Q: What does PBEsol+DMFT give for a neutral Cr vacancy (site 2 of 2) in Cr2Ti2NbN5 in I4mm (50-atom cell) (remark: not the ground state)?
A: The long-time d-shell moment in the paramagnet (maximum over sites) is 2.798 μB and the max. d-shell μ_inst is 3.061 μB.

Q: What does PBEsol+DMFT give for Se replacing C in Cr4AuGaC2 in P-6m2, no. 187 (substituted fraction x = 1/8)?
A: The long-time d-shell moment in the paramagnet (maximum over sites) is 2.552 μB and the max. d-shell μ_inst is 3.088 μB.

Q: What does PBEsol+DMFT give for a neutral Mn monovacancy in Ta2MnCo in P4/mmm, no. 123 (32-atom host supercell)?
A: The long-time d-shell moment in the paramagnet (maximum over sites) is 0.828 μB and the max. d-shell μ_inst is 1.818 μB.

Task: estimate the PBEsol+DMFT result for neutral antisite Ga on the Fe sublattice in YFe2Ga2C in P4/mmm, no. 123 (24-atom host supercell).
Answer: long-time d-shell moment in the paramagnet (maximum over sites) 0.494 μB and max. d-shell μ_inst 1.787 μB

Q: What does PBEsol+DMFT give for BaCaCo2O5 in P4/mmm?
A: The long-time d-shell moment in the paramagnet (maximum over sites) is 3.619 μB and the max. d-shell μ_inst is 3.663 μB.

Q: What does PBEsol+DMFT give for a neutral Nb self-interstitial in NaBaNb2O6 in Cmmm, no. 65 (30-atom host supercell)?
A: The long-time d-shell moment in the paramagnet (maximum over sites) is 0.841 μB and the max. d-shell μ_inst is 1.648 μB.

Q: What does PBEsol+DMFT give for Co2Pt (110) in I4/mmm, no. 139 (7.4 Å thick film)?
A: The long-time d-shell moment in the paramagnet (maximum over sites) is 1.371 μB, the max. d-shell μ_inst is 1.815 μB and the quasiparticle mass renormalisation is 3.041.

Task: estimate the PBEsol+DMFT result for Mn3Fe2Si3 in P63/mcm, no. 193.
Answer: long-time d-shell moment in the paramagnet (maximum over sites) 2.343 μB and max. d-shell μ_inst 2.874 μB

Task: estimate the PBEsol+DMFT result for Br replacing S (site 2 of 3) in BeY3CrS7 in P63, no. 173 (substituted fraction x = 1/14) (remark: not the ground state).
Answer: long-time d-shell moment in the paramagnet (maximum over sites) 3.838 μB and max. d-shell μ_inst 3.958 μB

Task: estimate the PBEsol+DMFT result for Co substituting for Cr in CrRh2Sn in P4/mmm (1 in 8).
Answer: long-time d-shell moment in the paramagnet (maximum over sites) 3.896 μB and max. d-shell μ_inst 4.058 μB

Q: What does PBEsol+DMFT give for FeAlGe in I4mm?
A: The long-time d-shell moment in the paramagnet (maximum over sites) is 0.720 μB and the max. d-shell μ_inst is 1.765 μB.

Task: estimate the PBEsol+DMFT result for Ir4CoAl5 in P4/mmm.
Answer: long-time d-shell moment in the paramagnet (maximum over sites) 0.275 μB, max. d-shell μ_inst 1.349 μB and quasiparticle mass renormalisation 1.342

Task: estimate the PBEsol+DMFT result for Fe4NiGa2 in C2/m, no. 12.
Answer: long-time d-shell moment in the paramagnet (maximum over sites) 1.934 μB and max. d-shell μ_inst 2.397 μB

Task: estimate the PBEsol+DMFT result for W replacing Ti in antiferrodistortive strontium titanate (substituted fraction x = 1/8).
Answer: long-time d-shell moment in the paramagnet (maximum over sites) 0.063 μB and max. d-shell μ_inst 1.182 μB

Task: estimate the PBEsol+DMFT result for L12 Mn3Pt in Pm-3m, no. 221.
Answer: long-time d-shell moment in the paramagnet (maximum over sites) 3.769 μB and max. d-shell μ_inst 3.886 μB

Task: estimate the PBEsol+DMFT result for Mg2CoIrSn2 in P-4m2, no. 115.
Answer: long-time d-shell moment in the paramagnet (maximum over sites) 0.220 μB, max. d-shell μ_inst 1.378 μB and quasiparticle mass renormalisation 1.193

Task: estimate the PBEsol+DMFT result for MnCoP6 in C2/m (remark: doubtful: differences from other cells or methods may come from unequal k-meshes, smearings or other settings).
Answer: long-time d-shell moment in the paramagnet (maximum over sites) 1.965 μB and max. d-shell μ_inst 2.465 μB

Task: estimate the PBEsol+DMFT result for Hg replacing In in InCuFe2Se4 in I-42m, no. 121 (substituted fraction x = 1/4).
Answer: long-time d-shell moment in the paramagnet (maximum over sites) 3.846 μB and max. d-shell μ_inst 3.883 μB

Q: What does PBEsol+DMFT give for a neutral V vacancy (site 1 of 2) in V2W3N5 in Cm (30-atom cell)?
A: The long-time d-shell moment in the paramagnet (maximum over sites) is 0.158 μB and the max. d-shell μ_inst is 1.709 μB.

Task: estimate the PBEsol+DMFT result for a neutral La monovacancy in La3MnGaS7 in P63, no. 173 (24-atom host supercell) (remark: not the ground state).
Answer: long-time d-shell moment in the paramagnet (maximum over sites) 4.020 μB and max. d-shell μ_inst 4.134 μB

Q: What does PBEsol+DMFT give for MgNiSn2 in Cmmm, no. 65?
A: The long-time d-shell moment in the paramagnet (maximum over sites) is 0.028 μB, the max. d-shell μ_inst is 0.906 μB and the quasiparticle mass renormalisation is 1.067.

Task: estimate the PBEsol+DMFT result for Zr2PdSb3 in P-4m2.
Answer: long-time d-shell moment in the paramagnet (maximum over sites) 0.000 μB, max. d-shell μ_inst 0.754 μB and quasiparticle mass renormalisation 1.007

Q: What does PBEsol+DMFT give for the (001) face of layered perovskite potassium tetrafluoronickelate(II) (6.5 Å thick film) (remark: not the ground state)?
A: The long-time d-shell moment in the paramagnet (maximum over sites) is 1.930 μB and the max. d-shell μ_inst is 1.948 μB.

Task: estimate the PBEsol+DMFT result for a sheet of NiV2F12 in P-1 (2 layers).
Answer: long-time d-shell moment in the paramagnet (maximum over sites) 1.892 μB and max. d-shell μ_inst 1.922 μB